Simulation summary

compound & system & theory & remark & result \\
\hline
clean (100) surface of TiN & reaction [C5HF6O2]* + Ru(tmm)(CO)3 → [C5HF6O2]Ru(tmm)(CO)2* + CO (Ru(tmm)(CO)3 = tricarbonyl(trimethylenemethane)ruthenium) at a full inhibitor layer of hexafluoroacetylacetone (enol) (bound by Hhfac → C5HO2F6* + ½ H2; 2.8 per nm²), less one molecule per cell,, surface cell area 1.78 nm² & rev-vdW-DF2//r²SCAN+rVV10 & not checked against measurements; a structure isn't fully relaxed; from a constrained structure, not a true saddle; its electronic state is in doubt & transition-state energy relative to the separated reactants 2.98 eV; energy barrier with respect to the adsorbed state 3.40 eV \\
amorphous InGaZnO4 & In atom (bonded to 6 O; 3.60 Å from the defect) at an O vacancy holding two H (charge +2; as one H on metal and a hydroxyl; the missing O was bonded to 2 Ga and 1 Zn; nearest metals Ga at 1.8 Å, Ga at 1.9 Å, Zn at 2.5 Å, Zn at 3.9 Å and Ga at 3.9 Å) & LAK on r²SCAN geometries & such values missed their lab check, which had only other elements; a learned potential made the glass & C_Q (e²qQ/h) of ¹¹⁵In -122 MHz \\
gas-phase ion-pair formation e⁻ + MoO2Cl(OEt) → MoOCl(OEt)⁺ + O⁻ + e⁻ & - & r²SCAN-D4//ωB97X-D3(BJ) & not checked against measurements & 0 K thermochemical limit for the reaction 12.98 eV \\
bare Cu(100) & ordered monolayer of the thiol C4H10S (R-SH → RS* + ½ H2, R = butyl), 3.94 molecules per nm², 1 per cell & rev-vdW-DF2 & not checked against measurements & surface work function prior to functionalisation 4.81 eV \\